Simulation summary

formula	system	functional	remark	result
amorphous SiO2 with 4.1×10¹⁴ OH/cm²	H2 adsorbed on a full inhibitor layer of dichlorodimethylsilane (bound by SiMe2Cl2 + H* → SiC2H6Cl* + HCl; 2.8 per nm²), 1.45 nm² of surface per supercell	transition-state theory on HSE06-D3(BJ)//r2SCAN+rVV10	r2SCAN+rVV10 missed its lab check on layers' densities and losses; one patch of a glass that a learned potential made; the slab has a lower form	log10 of the rate constant of molecular desorption in s⁻¹ (150 °C) 12.7; log10 of the rate constant of molecular desorption in s⁻¹ (250 °C) 12.7; log10 of the rate constant of molecular desorption in s⁻¹ (350 °C) 12.7; log10 of the rate constant of molecular desorption in s⁻¹ (450 °C) 12.6
bare a-HfO2	reaction Ru(tmm)(CO)3 → RuC7H6O3* (in which its C bonds to the surface's O; Ru(tmm)(CO)3 = tricarbonyl(trimethylenemethane)ruthenium), 1.19 nm² periodic slab, gas held at 10 Pa	transition-state theory on optB88-vdW//r2SCAN+rVV10	r2SCAN+rVV10 missed its lab check on sticking probabilities; one patch of a glass that a learned potential made; the adsorbed molecule has a nearly broken bond; the product can fall back, so it assumes a further step that takes 1 s	log10 of the net rate per site in s⁻¹, ignoring competing reactions (150 °C) -1.6; log10 of the net rate per site in s⁻¹, ignoring competing reactions (250 °C) -4.2; log10 of the net rate per site in s⁻¹, ignoring competing reactions (350 °C) -6.0; log10 of the net rate per site in s⁻¹, ignoring competing reactions (450 °C) -7.3
bare (0001) face of ruthenium	H2 adsorbed on a full inhibitor layer of diethyl sulfide (bound by Et2S → C2H5S* + C2H5*; 2.5 per nm²), 1.57 nm² periodic slab, gas held at 10 Pa	transition-state theory on rev-vdW-DF2//r2SCAN+rVV10	r2SCAN+rVV10 missed its lab check on layers' densities and losses; a bond of the adsorbed molecule is much longer than in the gas; the reference surface relaxed to a lower form	log10 of the equilibrium fractional coverage by the intact molecule, ignoring reactions (250 °C) -5.9
bare (110) face of tungsten	reaction HfCp(OMe)3 → C8H13HfO3* + H* (by C-H scission; HfCp(OMe)3 = (cyclopentadienyl)trimethoxohafnium) at a full inhibitor layer of butanethiol (bound by BuSH → C4H9S* + ½ H2; 6.1 per nm²), 1.48 nm² of surface per supercell	r2SCAN+rVV10	not checked against measurements; from a constrained structure, not a true saddle; the inhibitors move aside, over an unknown barrier	transition-state energy (relative to the separated reactants) 5.27 eV; activation barrier (from the adsorbed state) 5.72 eV; shift of the transition-state energy by the inhibitor (inhibited less uninhibited surface, each at its best site) 8.56 eV
bare (111) face of copper	reaction Ru(EtCp)(dmpd) → Ru(dmpd)* + EtCp* (Ru(EtCp)(dmpd) = (2,4-dimethylpentadienyl)(ethylcyclopentadienyl)ruthenium) at a full inhibitor layer of butanethiol (bound by BuSH → C4H9S* + ½ H2; 6.1 per nm²), 1.48 nm² periodic slab, gas held at 10 Pa	transition-state theory on rev-vdW-DF2//r2SCAN+rVV10	not checked against measurements; a surface atom is drawn up, over an unknown barrier; from a constrained structure, not a true saddle; its electronic state is in doubt; the final products' energy is unknown; with estimated vibrations	log10 of the net rate per site in s⁻¹, ignoring competing reactions (150 °C) -46.3; log10 of the net rate per site in s⁻¹, ignoring competing reactions (250 °C) -37.7; log10 of the net rate per site in s⁻¹, ignoring competing reactions (350 °C) -31.8
bare TiN(100) slab	reaction Mo(CO)6 → Mo(CO)5* + CO* at a full inhibitor layer of 3-hexyne (bound by hexyne → C6H9* + ½ H2; 2.8 per nm²), 1.78 nm² periodic slab, gas held at 10 Pa	transition-state theory on rev-vdW-DF2//r2SCAN+rVV10	not checked against measurements; from a constrained structure, not a true saddle; its electronic state is in doubt; with estimated vibrations	Arrhenius activation energy of the reaction from the adsorbed state (250 °C) 1.26 eV; log10 of the rate constant of the reaction from the adsorbed state in s⁻¹ (250 °C) -1.6; log10 of the reverse rate constant in s⁻¹ (250 °C) 7.7; log10 of the forward rate per site in s⁻¹, ignoring the reverse reaction (250 °C) -11.7